Formula  Case  Functional  Remark  Log10 of the prefactor in s⁻¹ (including the zero-point term, 900 °C)
As₂Se₃ with an amorphous structure  reaction As-Se + HF → As-F + H-Se of one molecule with one As-Se bond, single typical site: bond length 2.4 Å, As under attack with 3 Se neighbors, departing Se with 2 As neighbors and a bond angle of 100°  transition-state theory on r2SCAN+rVV10  not checked against measurements; a learned potential made the glass; the highest of 2 saddles; no tunnelling or back reaction  12.2